According to PBEsol on rescaled r2SCAN geometries, migration of the boron interstitial in titanium monocarbide (#225) (remark: not checked against measurements) has a migration barrier for diffusion in three dimensions (without zero-point energy) of 1.56 eV and a migration barrier for diffusion in three dimensions (with zero-point energy from r2SCAN) of 1.56 eV. At the PBEsol on r2SCAN geometries level, substitutional Rh on the Hf site in amorphous Hf₄₁Si₁₁N₄₈ (unweighted average over sites) (remark: not checked against measurements; a learned potential made the glass; some hops differ from the host atom's; some hops don't start from their lowest state; sites were chosen for an easy hop of the host's atom) shows a binding energy to a neighbouring Hf vacancy (positive if they attract) of -0.87 eV and an activation energy of the vacancy hop relative to Hf's own (barrier difference less binding) of -0.12 eV.